1. Al2Ti3O5 (C2/c): r²SCAN+U ΔEf -2.57 eV/atom